Computed values

LAK with a full core hole on r²SCAN geometries gives an O atom (neighbours Ga at 1.83 Å (which has 4 O), Ga at 1.92 Å (4 O), In at 2.28 Å (4 O); 2.8 Å from the defect) at an O vacancy (charge 0; the missing O was bonded to 2 In and 2 Ga; nearest metals In at 1.6 Å, Ga at 2.0 Å, Ga at 2.4 Å, In at 2.6 Å and Zn at 2.9 Å) in amorphous InGaZnO4 (1 eV broadening, energy scale calibrated to ZnO's measured peak) (remark: not checked against measurements; a learned potential made the glass) a cross section at the 1st of 3 maxima in the O K-edge NEXAFS spectrum of 0.72 Mb, an O K-edge XAS intensity at the top of peak 2 of 3 (as a cross section) of 0.78 Mb and an O K-edge absorption cross section at the 3rd of 3 peaks of 0.63 Mb.